Computed values

| formula | space group | method | remark | result |
|---|---|---|---|---|
| CScSnZr | No. 187 | PET-OMAD-S (machine-learned potential) | - | shear modulus (Hill average) 66.90 GPa; Young's modulus (Hill average) 165.2 GPa; elastic constant C11 195.6 GPa; elastic constant C12 64.49 GPa; elastic constant C13 52.33 GPa; elastic constant C33 205.2 GPa |
| ZrNb2MoN4 | P3m1 | PET-MAD-S 1.6 (machine-learned potential) | - | shear modulus (Hill average) 157.5 GPa; Young's modulus (Hill average) 389.7 GPa; elastic constant C11 462.0 GPa; elastic constant C12 173.3 GPa; elastic constant C13 104.8 GPa; elastic constant C33 532.2 GPa |
| CoCu₂Sc₃ | No. 123 | PET-OMat-S (machine-learned potential) | - | shear modulus (Hill average) 40.08 GPa; Young's modulus (Hill average) 105.6 GPa; elastic constant C11 138.6 GPa; elastic constant C12 73.91 GPa; elastic constant C13 77.84 GPa; elastic constant C33 132.2 GPa |
| PbFCl-type barium hydride chloride | - | PET-OMat-S (machine-learned potential) | - | shear modulus (Hill average) 17.11 GPa; Young's modulus (Hill average) 43.52 GPa; elastic constant C11 57.62 GPa; elastic constant C12 19.13 GPa; elastic constant C13 22.41 GPa; elastic constant C33 44.12 GPa |
| BaCu₂O₈Sr | No. 1 | SevenNet-0 (machine-learned potential) | doubtful: it relaxed to a cell whose proportions differ from the given one's by over 8% | shear modulus (Hill average) 15.53 GPa; Young's modulus (Hill average) 41.87 GPa; highest zone-centre vibration of the computed cell 1056 cm⁻¹; Poisson's ratio (Hill average) 0.348; longitudinal speed of sound in a polycrystal 3.822 km/s; transverse speed of sound in a polycrystal 1.845 km/s |
| Cd₂Mg₂S₅Zn | No. 44 | MACE-MPA-0+D3(BJ) (machine-learned potential) | - | shear modulus (Hill average) 18.05 GPa; Young's modulus (Hill average) 49.39 GPa; Poisson's ratio (Hill average) 0.368; longitudinal speed of sound in a polycrystal 4.883 km/s; transverse speed of sound in a polycrystal 2.232 km/s; elastic Debye temperature 263.8 K |
| C₃NbTa₂W | No. 160 | PET-MAD-S 1.6 (machine-learned potential) | - | shear modulus (Hill average) 109.9 GPa; Young's modulus (Hill average) 289.5 GPa; elastic constant C11 447.3 GPa; elastic constant C12 146.8 GPa; elastic constant C13 183.2 GPa; elastic constant C33 449.8 GPa |
| Nb₂TaW₁₃ | No. 38 | MACE-MPA-0 (machine-learned potential) | - | shear modulus (Hill average) 134.7 GPa; Young's modulus (Hill average) 357.0 GPa; highest zone-centre vibration of the computed cell 258.9 cm⁻¹; energy of mixing from Ta3W13 and Nb3W13 in the Amm2 structure 0.701 meV/atom; Poisson's ratio (Hill average) 0.325; longitudinal speed of sound in a polycrystal 5.457 km/s |
| As₄BeCdSn₂ | No. 82 | PET-OMat-S+D3(BJ) (machine-learned potential) | - | shear modulus (Hill average) 27.94 GPa; Young's modulus (Hill average) 72.46 GPa; elastic constant C11 81.39 GPa; elastic constant C12 49.00 GPa; elastic constant C13 46.39 GPa; elastic constant C33 87.89 GPa |
| CoPt₂W | No. 63 | MACE-MPA-0 (machine-learned potential) | - | shear modulus (Hill average) 121.8 GPa; Young's modulus (Hill average) 320.9 GPa; highest zone-centre vibration of the computed cell 207.1 cm⁻¹; energy of mixing from WCo3 and WPt3 in the P63/mmc structure -29.95 meV/atom; Poisson's ratio (Hill average) 0.318; longitudinal speed of sound in a polycrystal 4.976 km/s |
| HgMgS₂Se₂Zn₂ | No. 8 | HSE06 hybrid DFT | - | shear modulus (Hill average) 22.67 GPa; Young's modulus (Hill average) 60.31 GPa; energy of mixing from MgHgZn2Se4 and MgHgZn2S4 in the Cm structure 0.064 meV/atom; Poisson's ratio (Hill average) 0.330; longitudinal speed of sound in a polycrystal 4.204 km/s; transverse speed of sound in a polycrystal 2.116 km/s |
| MgSc2Au | P4/mmm | PET-MAD-S 1.6 (machine-learned potential) | - | shear modulus (Hill average) 38.73 GPa; Young's modulus (Hill average) 99.23 GPa; elastic constant C11 131.4 GPa; elastic constant C12 25.16 GPa; elastic constant C13 65.60 GPa; elastic constant C33 106.8 GPa |
| SnGeSeTe | R3m | DFT (PBEsol) | - | shear modulus (Hill average) 29.39 GPa; Young's modulus (Hill average) 72.09 GPa; elastic constant C11 95.58 GPa; elastic constant C12 22.01 GPa; elastic constant C13 29.10 GPa |
| CuIrS₂ | No. 10 | MACE-MPA-0 (machine-learned potential) | - | shear modulus (Hill average) 42.10 GPa; Young's modulus (Hill average) 111.6 GPa; Poisson's ratio (Hill average) 0.326; longitudinal speed of sound in a polycrystal 4.589 km/s; transverse speed of sound in a polycrystal 2.331 km/s; elastic Debye temperature 301.7 K |
| H₂I₄KRb | No. 97 | vdW-DF-cx | - | shear modulus (Hill average) 5.30 GPa; Young's modulus (Hill average) 13.81 GPa; highest zone-centre vibration of the computed cell 942.9 cm⁻¹; energy of mixing from KHI2 and RbHI2 in the I4/mcm structure 2.056 meV/atom; Poisson's ratio (Hill average) 0.304; longitudinal speed of sound in a polycrystal 2.246 km/s |
| Mo₃NZn₂ | No. 213 | SevenNet-0+D3(BJ) (machine-learned potential) | - | shear modulus (Hill average) 69.54 GPa; Young's modulus (Hill average) 192.8 GPa; elastic constant C11 350.9 GPa; elastic constant C12 247.3 GPa; elastic constant C44 84.67 GPa; Poisson's ratio (Hill average) 0.386 |